## bixbyite In2O3 (Ia-3), Mo on In's site, charge +2, spin 1/2, on the In site with 6 O at a mean 2.19 Å, about C2 symmetry, nucleus: In with 6 O at 2.11 to 2.29 Å, 3.39 Å from the atom with the most spin, mean of 2 alike
PBEsol on HSE06 geometries results
remark: the isotropic part lacks core polarization
indium-115 isotropic HFC constant: 393 MHz
anisotropic ¹¹⁵In hyperfine interaction constant b (A∥ = a + 2b): 5.37 MHz

## zinc-blende indium phosphide (F-43m, cubic), vacancy on the In sublattice paired with a Si-on-In substitution, charge -1, spin 1/2, about C1 symmetry, nucleus: In with 4 P at 2.54 to 2.61 Å, 2.55 Å from the atom with the most spin
HSE06 results
remark: the isotropic part lacks core polarization
indium-115 isotropic HFC constant: -107 MHz
anisotropic ¹¹⁵In hyperfine interaction constant b (A∥ = a + 2b): 3.17 MHz

## IGZO (P2/m, monoclinic), W-on-In substitution paired with a Li-on-Zn substitution, Ga and Zn ordered in rows, charge +1, spin 1/2, on the In site with 6 O at a mean 2.19 Å, about C1 symmetry, nucleus: In with 6 O at 2.13 to 2.29 Å, 3.34 Å from the atom with the most spin
r2SCAN on HSE06 geometries results
remark: sensitive to the k-mesh; the isotropic part lacks core polarization
indium-115 isotropic HFC constant: 521 MHz
anisotropic ¹¹⁵In hyperfine interaction constant b (A∥ = a + 2b): 5.68 MHz